- hexagonal lanthanum sesquioxide, Ge<sub>La</sub>–O<sub>i</sub> center, charge +2, spin 1/2, about C1 symmetry, nucleus: La with 8 O at 2.31 to 3.20 Å, 2.58 Å from the atom with the most spin: hybrid DFT (HSE06) (remark: the isotropic part lacks core polarization) A<sub>iso</sub>(¹³⁹La) -8.52 MHz, anisotropic ¹³⁹La hyperfine coupling constant b (A∥ = a + 2b) 1.79 MHz